In3GeN (space group Pm-3m), at a pressure of 12 GPa | PET-OMAD-S (machine-learned potential) | volume 17.8 Å³/atom
SrAuAl2Ge (space group I4mm), at a pressure of 1.5 GPa | mBEEF | volume 20.4 Å³/atom
CuGe4Se3Te2 (space group I4mm) | r2SCAN meta-GGA | volume 23.2 Å³/atom
W2VSe6 (space group C2/m) | rev-vdW-DF2 | volume 21.0 Å³/atom
BaInSiF (space group P4/nmm) | GGA-PBEsol | formation energy -1.59 eV/atom
PbCd2STe2 (space group Imm2), +1.5% (001) biaxial strain | HSE06 hybrid DFT | volume 35.6 Å³/atom
Mn2Fe3Pt2Ni (space group Pmm2), at a pressure of 9 GPa | r2SCAN meta-GGA (remark: not the ground state) | density of states within about 0.2 eV of the Fermi level 0.611 states/eV per atom | spin polarisation near the Fermi level -50.41 % | largest spin moment on one atom 3.785 μB
Cu2ZnTiS4 (space group I-4) | GGA-PBEsol | volume 18.4 Å³/atom